Calculated properties

electron-impact cracking of ZrOI gas to ZrI⁺ + O + 2e⁻ was studied in ωB97M-V//ωB97X-D3(BJ) (remark: not checked against measurements), where its 0 K thermochemical threshold energy equals 14.24 eV.
Within optB88-vdW//rev-vdW-DF2, the loss of one H atom from adsorbed SiH2Cl to the Ru(0001) surface, leaving SiHCl* and H* (remark: not checked against measurements) is found to have a reaction energy for separately adsorbed reactants and products of -0.20 eV.
Within harmonic transition-state theory on optB88-vdW//rev-vdW-DF2, the reaction SiClF2* → SiClF* + F* on Ni/Si-terminated NiSi(111) (remark: the same calculation in rev-vdW-DF2 missed its lab check on barriers) is found to have a 200 °C forward rate constant, log10(k/s⁻¹) of 5.0, a 300 °C forward rate constant, log10(k/s⁻¹) of 6.4, a 400 °C forward rate constant, log10(k/s⁻¹) of 7.3 and a log10 of the reverse rate coefficient in s⁻¹ per surface site at 300 °C, for unit coverages of the reacting species of 3.6.
the aqueous cleavage of the Si-N bond of SiH(NH2)2-NHSiH3 (a cluster model of hydrogen-rich nitride or polysilazane) by acid hydrolysis with H3O⁺ (3 further explicit waters, etchant at 1 mol/L, an alternative to the lowest path found, associative path) was studied in r2SCAN-D4/SMD//B3LYP-D4 (remark: this method missed its lab check; ωB97M-V's Si-N barriers are far below those from measured etch rates), where its maximum Gibbs energy rise from the reactants or any minimum to a later transition state at 25 °C equals 63.3 kJ/mol.
the gas-phase ion-pair formation e⁻ + GaEt2 → GaEt⁺ + C2H5⁻ + e⁻ was studied in B2GP-PLYP-D3(BJ)//ωB97X-D3(BJ) (remark: not checked against measurements), where its 0 K thermochemical threshold energy equals 8.90 eV.
Within DFT-LDA, calcium- and titanium-codoped wurtzite AlN, with 16.7% and 16.7% of cation sites occupied, respectively (stress-free, one quasi-random Al32Ca8Ti8N48 cell) (remark: not checked against measurements) is found to have a lattice parameter a of 3.229 Å and a unit-cell dimension along the c axis of 5.041 Å.
Within PBEsol on HSE06 geometries, zinc at the aluminum position in alpha-Al2O3 (charge 0, spin 1/2, about C1 symmetry, nucleus: O with 3 Al at 1.83 to 1.92 Å and 1 Zn at 1.94 Å, 2.71 Å from the atom with the most spin) (remark: not a gapped ground state in this method) is found to have an isotropic part of the ¹⁷O hyperfine tensor of -6.16 MHz, an axial component of the ¹⁷O hyperfine tensor, (A∥ − A_iso)/2 of -10.9 MHz, a ¹⁷O CQ of 2.47 MHz and a local spin population from Voronoi analysis of 0.066 electrons.
Within harmonic transition-state theory on r2SCAN+rVV10//rev-vdW-DF2, the elementary step cyclo[CH2CHCHCHCH2CHCHCH]* + O* -> cyclo[CCHCH2CHCHCHCH2CH]* + OH* on the Rh(111) surface (remark: the same calculation in rev-vdW-DF2 missed its lab check on barriers; the slab's lower magnetic state isn't used) is found to have a log10 of the forward rate constant in s⁻¹ at 200 °C, per site at unit coverages of -2.7, a log10 of the forward rate constant in s⁻¹ at 300 °C, per site at unit coverages of 0.1, a log10 of the forward rate constant in s⁻¹ at 400 °C, per site at unit coverages of 2.1 and a log10 of the reverse rate coefficient in s⁻¹ per surface site at 300 °C, for unit coverages of the reacting species of 2.1.
A free-standing (111) nanofilm (thickness 0.81 nm) of RhSi [P2_13] (12 atomic layers, unlike faces with the top one Rh-terminated and cut 0.81 Å above the next Si layer, 300 K, current along [10-1]) was studied in r²SCAN (remark: not checked against measurements; very sensitive to the Fermi level), where its ballistic Landauer conductance per width equals 2.67 G₀/nm, its ballistic conductance normalised to cross-sectional area equals 0.255 ×10¹⁵ S/m², its per-area ballistic conductance ratio (G/A)/(G/A)_bulk equals 2.60 and its conductivity ratio σ/σ_bulk assuming equal, constant relaxation times equals 1.30.
gaseous AlMe2(CH2tBu)⁻ (doublet, anion of: dimethyl(neopentyl)aluminium) was studied in ωB97X-D3(BJ) (remark: the ion is at best metastable), where its minimum center–ligand bond length r(Al–C) equals 2.018 Å, its maximum Al–C distance (central atom to ligand) equals 2.031 Å, its smallest angle between two Al–C bonds at the same Al atom equals 106 ° and its ∠(C–Al–C)_max equals 111 °.
An O atom (bonded to 1 In, 1 Ga and 1 Zn; 3.83 Å from the defect) (the lower in coupling of 2 such) at an O vacancy (charge +2; the missing O was bonded to 2 In and 1 Zn; nearest metals Zn at 2.0 Å, In at 2.5 Å, In at 2.6 Å, Zn at 2.8 Å and Zn at 3.0 Å) in amorphous phase of InGaZnO4 (270 K/ps quench) was studied in r²SCAN (remark: such values missed their lab check; a learned potential made the glass; includes a lasting rearrangement of the glass; the sign means little, as η is near 1), where its ¹⁷O C_Q equals 4.53 MHz and its quadrupolar asymmetry parameter ηQ equals 0.90.
the gas-phase reaction TeMe2 + NH3 → TeMe(NH2) + CH4 was studied in r2SCAN-D4//PBE0-D3(BJ) (remark: not checked against measurements; the barrier from the reactants' complex may be much higher), where its single-step enthalpy barrier at 298 K from separated reactants equals 250.7 kJ/mol.